optB88-vdW//rev-vdW-DF2 gives Ir(MeCp) adsorbed on Ir(100) (remark: the same calculation in rev-vdW-DF2 missed its lab check) a formation energy (against Ir(s), CH4(g) and H2(g)) of 4.19 eV.

ωB97M-V/SMD//B3LYP-D4 gives the aqueous cleavage of the Si-O bond of Si(CH3)2(OH)-OSiH3 (a cluster model of a low-k organosilicate) by OH⁻ with N(CH3)4⁺ (3 further explicit waters, etchant at 1 mol/L, its parts already together, associative path) (remark: this method missed its lab check) a Gibbs energy barrier at 25 °C (largest rise from the reactants or any minimum reached first) of 62.1 kJ/mol and a log10 of the Eyring rate per bond in s⁻¹ (25 °C, 1 mol/L of preassociated etchant) of 1.9.

r2SCAN meta-GGA predicts that an O atom (bonded to 3 In and 1 Zn; 1.73 Å from the defect) at interstitial H (charge -1; as a hydroxyl; nearest metals In at 2.5 Å, In at 2.5 Å, Zn at 2.5 Å, In at 2.6 Å and In at 2.7 Å) in amorphous In-Ga-Zn-O (In:Ga:Zn = 5:1:3) (remark: not checked against measurements; a learned potential made the glass; it may ionize in a larger cell; metals trap two of the electrons, and in HSE06 such forms are almost never as stable as charge +1; includes a lasting rearrangement of the glass; without the cell's charged background, about 0.2 eV higher per unit of positive charge; with the core hole its sign may differ) has an initial-state O 1s binding-energy shift (relative to its element's mean in the defect-free film) of -0.34 eV and an initial-state O 1s binding-energy shift (relative to the same atom without the defect) of -0.25 eV.

HSE06 hybrid DFT gives a substitutional silicon impurity at the yttrium site (Si_Y) in cubic yttria (space group Ia-3) (Y site, CN = 6 (O), d_avg = 2.28 Å, M = 0 μB (q = +1), 1 μB (q = 0)) (remark: one charge is never the lowest (negative U); such energies were too low in their lab check) a vertical photoionization energy (electron release from charge 0) of 1.87 eV.